Calculated properties

PET-OMAD-S (machine-learned potential) gives Li₃TlH₈N₄ (I4̄, #82) (remark: without LO-TO splitting) a maximum zone-center phonon frequency (no LO-TO splitting) of 3396 cm-1.

GGA-PBE predicts that WC-type NbN (remark: without LO-TO splitting) has a maximum zone-center phonon frequency (no LO-TO splitting) of 514 cm-1.